First-principles data

Calculations on a Sn substitutional on Se (Sn(Se)) in 1T-vanadium(IV) selenide [P3̄m1] (1 out of 18) with DFT (LDA) yield an electronic density of states near the Fermi level (within about 0.4 eV) of 0.716 states/eV per atom, a spin polarisation in the vicinity of the Fermi level of 7.51 %, a total spin moment per cell of 4.476 μB and a maximum spin magnetic moment on a single atom of 1.326 μB.
Calculations on a neutral Au-on-Al antisite defect (Au(Al)) (5-fold site) in intermetallic BaAuAl₆ [P4/mmm] (supercell size: 32 atoms) with r²SCAN+SOC yield an electronic density of states near the Fermi level (within about 0.4 eV) of 0.254 states/eV per atom.
With HISS, we obtain for a neutral Cu vacancy defect (Vac(Cu)) (8-fold site) in intermetallic YCu₃Al₂ [Cmmm] (supercell size: 36 atoms) an electronic density of states near the Fermi level (within about 0.4 eV) of 0.317 states/eV per atom.
With HSEsol, we obtain for intermetallic Ti₂Ag [I4/mmm] an electronic density of states near the Fermi level (within about 0.4 eV) of 0.473 states/eV per atom.
Calculations on a neutral Ti vacancy defect (Vac(Ti)) (site 4 of 5) in intermetallic Ti₅Al₁₁ [P4mm] (supercell size: 32 atoms) with DFT-HSE06 yield an electronic density of states near the Fermi level (within about 0.4 eV) of 0.312 states/eV per atom.
With HSE12s, we obtain for Mn₃Ir₃Co₃Pb₂Si [Imm2] an electronic density of states near the Fermi level (within about 0.4 eV) of 0.351 states/eV per atom, a spin polarisation in the vicinity of the Fermi level of -5.19 %, a maximum spin magnetic moment on a single atom of 4.342 μB and an enthalpy of mixing ΔH_mix from the F4̄3m end members MnIrCoPb and MnIrCoSi of 8.621 meV atom⁻¹.
Calculations on Nb3Ru4In [R-3m] with SCAN+rVV10 yield an electronic density of states near the Fermi level (within about 0.4 eV) of 0.993 states/eV per atom.
Calculations on a Mg substitutional on Hf (Mg(Hf)) (15-fold site) in Hf₅Si₃ (hafnium silicide) [P6₃/mcm] (1 out of 20) with DFT-PBEsol yield an electronic density of states near the Fermi level (within about 0.4 eV) of 0.477 states/eV per atom.